First-principles data

VCrNi10 [#12] was studied in GGA-PBEsol, where its alloy formation enthalpy from the Cmmm parent compounds CrNi5 and VNi5 equals -0.654 meV atom⁻¹, its Poisson's ratio (Hill) equals 0.301, its longitudinal sound velocity vl (polycrystalline) equals 6.471 km s⁻¹, its speed of sound (shear waves, polycrystal) equals 3.453 km s⁻¹ and its Debye temperature from elastic wave velocities equals 523.7 K.